Computed values

RPBE//rev-vdW-DF2 run on the reaction TiNI* → TiN* + I* on N/Ti-terminated TiN(100) (remark: this method puts whole depositions too far uphill) finished: ΔE_r (each adsorbed species calculated separately) = 0.99 eV
harmonic transition-state theory on optB88-vdW//rev-vdW-DF2 run on surface reaction Ti(N(CH3)2)4(ads) → Ti(N(CH3)2)3(ads) + N(CH3)2(ads) on Al3Ti(110) with Al termination (remark: the same calculation in rev-vdW-DF2 missed its lab check on barriers; the barrier may be too low, as DFT didn't follow the whole path) finished: log10 of the forward rate constant in s⁻¹ at 200 °C = 8.9, log10 of the forward rate constant in s⁻¹ at 300 °C = 9.7, log10 of the forward rate constant in s⁻¹ at 400 °C = 10.3, log10 of the site-normalized backward rate constant in s⁻¹ at unit coverages, 300 °C = -2.2, log10 of the fraction of gas-phase collisions with the surface that lead to reaction at 300 °C = -0.2
ωB97M-V/SMD//B3LYP-D4 run on the aqueous cleavage of the Si-N bond of SiF3-NHSiH3 (a cluster model of silicon nitride) by water (helped by H3PO4), 3 further explicit waters, etchant at 1 mol/L, associative path (remark: this method missed its lab check; ωB97M-V's Si-N barriers are far below those from measured etch rates) finished: gas-phase electronic contribution to ΔG‡ at 25 °C = 0.3 kJ/mol, continuum solvation contribution to ΔG‡ at 25 °C = -24.9 kJ/mol, zero-point vibrational energy (ZPVE) contribution to the Gibbs energy of activation at 25 °C = 2.0 kJ/mol, thermal enthalpy term ΔH‡_therm of the Gibbs energy of activation at 25 °C = -5.7 kJ/mol, −TΔ‡S (25 °C) = 67.4 kJ/mol
ωB97M(2) with measured sublimation enthalpies run on the reaction Rh(C2H4)2Cp(g) + 5/4 CH3CH2OH(g) → Rh(s) + 5/4 CH2CO(g) + 9/2 C2H4(g) (remark: the same calculation in ωB97M-V missed its lab check) finished: Δ_rH(298 K) = 2.90 eV
CCSD(T)//ωB97X-D3(BJ) run on the gas-phase dissociative electron attachment e⁻ + SiMe3Cl → SiMe3 + Cl⁻ (remark: not checked against measurements) finished: thermodynamic threshold (T = 0 K) = 1.51 eV
r²SCAN+rVV10 run on a-Si3N4 with 4.3 NH2/nm² and 4.3 NH/nm², reaction N-H* + HfCp(NMe2)3 → N-Hf(C5H5)(NMe2)2* + HNMe2 (HfCp(NMe2)3 = (cyclopentadienyl)tris(dimethylamido)hafnium) at a full inhibitor layer of CF3COOH (bound by CF3COOH + NH2* → C2O2F3* + NH3; 3.4 per nm²), less one molecule per cell,, 1.16 nm² supercell (remark: an unconfirmed saddle; one patch of a glass that a learned potential made; the slab has a lower form) finished: smaller reactive H-N separation at the transition state = 1.02 Å, longer of the two H-N distances involved in the reaction at the transition state = 2.16 Å, smaller reactive Hf-N separation at the transition state = 2.27 Å, longer of the two Hf-N distances involved in the reaction at the transition state = 2.90 Å
PBEsol on HSE06 geometries run on alpha-quartz SiO2 (space group P3221), interstitial Pt, charge +1, spin 1/2, about C2 symmetry, nucleus: Pt with 2 O at 2.05 Å, part of the defect and with the most spin (remark: transition-metal guests' couplings missed their lab check; the orbital term is left out, and may be large) finished: b(¹⁹⁵Pt) (A_∥ = a_iso + 2b) = 251 MHz
DFT (PBEsol) run on wurtzite AlN co-doped with Sr (12.5% of cation sites) and Sn (12.5% of cation sites), unstressed, disorder represented by a single Al36Sr6Sn6N48 quasirandom cell (remark: the same calculation in r2SCAN+rVV10 missed its lab check) finished: optical dielectric constant normal to the c-axis = 5.45, ion-clamped dielectric constant parallel to c = 5.65